{"compound": "Ti₃Ni₂Au₃", "space_group": "No. 189", "method": "rev-vdW-DF2", "density of states within about 0.4 eV of the Fermi energy [states/eV per atom]": 0.911}
{"compound": "Mg₂ScZn₉", "space_group": "No. 12", "system": "neutral B in an interstitial position, 36-atom cell", "method": "r2SCAN meta-GGA", "density of states within about 0.4 eV of the Fermi energy [states/eV per atom]": 0.313}
{"compound": "Hf₆VSb₂", "space_group": "No. 189", "method": "DFT (PBEsol)", "atomic volume [A^3/atom]": 20.5}
{"compound": "Pb₅SnS₄Se₂", "space_group": "No. 164", "method": "PET-OMat-S (machine-learned potential)", "bulk modulus B [GPa]": 49}
{"compound": "Dy₂O₂S", "space_group": "No. 164", "method": "HISS", "net magnetization [Bohr magnetons per atom]": 2.00}
{"compound": "Rh2NiZn3", "space_group": "P-3m1", "system": "Al substituting for Zn (next to 1 Ni, 7 Rh and 6 Zn), 1 in 18", "method": "r2SCAN meta-GGA", "a [Å]": 4.162, "cell length c [Å]": 10.21, "average distance from the impurity site to the 14 nearest atoms [Å]": 2.730, "relative change in volume per atom [%]": -0.076}
{"compound": "Gd₂CCl", "space_group": "No. 166", "method": "r2SCAN meta-GGA", "atomic volume [A^3/atom]": 20.2}
{"compound": "MgZnGeSiAs₄", "space_group": "No. 82", "method": "HSE06 hybrid DFT", "ΔH_f [eV per atom]": -0.32}
{"compound": "CaSb2O4", "space_group": "C2/m", "system": "neutral O vacancy (site 4 of 4), 28-atom cell, from the pure elements", "method": "rVV10", "formation enthalpy [eV]": 3.87}
{"compound": "Au3Cu8", "space_group": "C2/m", "system": "neutral Cu vacancy (site 3 of 4), 33-atom cell", "method": "vdW-DF2", "density of states within about 0.4 eV of the Fermi energy [states/eV per atom]": 0.296}
{"compound": "ZrV₂Te₆", "system": "Bi substituting for Te (next to 2 V and 1 Zr) in a sheet, 1 in 18", "method": "HSE06 hybrid DFT", "remark": "doubtful: it includes the strain energy of another functional's geometry", "ΔE_sub [eV]": 0.94}
{"compound": "Mo₃Rh", "space_group": "No. 223", "method": "r2SCAN meta-GGA", "atomic volume [A^3/atom]": 15.3}
{"compound": "ZnSnSbBi", "system": "(112̄0)-cut slab, about 9 Å thick (on the ordered crystal's own axes), with P for the outermost Bi", "method": "DFT (PBEsol)", "conduction band minimum below the vacuum level [eV]": 4.46}
{"compound": "Ir₃Co", "space_group": "No. 44", "system": "(100) surface, 6.7 Å film", "method": "HSE12s", "density of states within about 0.2 eV of the Fermi energy [states/eV per atom]": 0.417, "DOS spin polarization near E_F [%]": -17.32, "highest spin moment of any atom [μ_B]": 2.636}
{"compound": "A15 V₃Pd", "method": "r2SCAN+SOC", "density of states within about 0.4 eV of the Fermi energy [states/eV per atom]": 1.259}
{"compound": "Ti2NbPd", "space_group": "P4/mmm", "system": "neutral Nb vacancy, 32-atom cell, from the pure elements", "method": "SevenNet-0 (machine-learned potential)", "formation enthalpy [eV]": 2.12}
{"compound": "Li3IrO4", "space_group": "P-1", "system": "neutral Li vacancy (site 1 of 2), 32-atom cell", "method": "HSE06 hybrid DFT", "calculated largest spacing between adjacent energy levels near the Fermi level [eV]": 0.919, "calculated gap between the highest occupied and lowest unoccupied levels [eV]": 0.000, "total magnetic moment per cell [μ_B]": 1, "highest spin moment of any atom [μ_B]": 1.161}
{"compound": "YCuP", "space_group": "No. 187", "method": "DFT (PBEsol)", "bulk modulus B [GPa]": 121}
{"compound": "VWMoMn", "space_group": "No. 216", "system": "Nb substituting for vanadium, 1 in 8", "method": "HSE06 hybrid DFT", "remark": "doubtful: it includes the strain energy of another functional's geometry", "ΔE_sub [eV]": 0.19}
{"compound": "TeSeF", "space_group": "No. 2", "system": "atomically thin sheet, 2 layers", "method": "rVV10", "remark": "doubtful", "WF [eV]": 5.59}
{"compound": "MgTiZn₂", "space_group": "No. 225", "system": "(110) surface, 6.7 Å film", "method": "DFT-LDA", "density of states within about 0.2 eV of the Fermi energy [states/eV per atom]": 0.757}
{"compound": "Y5Ge3", "space_group": "P63/mcm", "system": "La substituting for Y (8-fold site), 1 in 20", "method": "optB88-vdW", "remark": "doubtful: it includes the strain energy of another functional's geometry", "ΔE_sub [eV]": 0.53}
{"compound": "CoPdZn₂", "space_group": "No. 123", "system": "(110) surface, 4.1 Å film", "method": "DFT (PBEsol)", "density of states within about 0.2 eV of the Fermi energy [states/eV per atom]": 0.759, "DOS spin polarization near E_F [%]": -39.24, "highest spin moment of any atom [μ_B]": 1.426}
{"compound": "D019 MoCo₃", "system": "Bi substituting for Co, 1 in 18", "method": "DFT (PBEsol)", "ΔE_sub [eV]": 3.24}